crystal  symmetry  system  functional  result
rhombohedral ordered Hg0.5Zn0.5Se0.5Te0.5  R3m  -  DFT-PBEsol  elastic stiffness coefficient c44 16.43 GPa; isotropic Poisson ratio (VRH) 0.336; aggregate compressional wave velocity V_P 3.313 km s⁻¹; speed of sound (shear waves, polycrystal) 1.648 km s⁻¹; Debye temperature (elastic) 180.5 K
cubic ordered Mg0.75Zn0.25O  P-43m  (001) biaxial strain, ε = -0.5%  rigid-ion Morse (force field)  strain-induced change in total energy 0.123 meV atom⁻¹; mean in-plane stress (negative in compression) -0.330 GPa
Sr2HfSnO6  P4/mmm  at 7.5 GPa  MACE-MPA-0+D3(BJ) (machine-learned potential)  mean atomic volume 13 A^3/atom
MgCdSe2  R3m  on the lattice of MgZnSe2  r²SCAN0  computed lowest direct bandgap 3.797 eV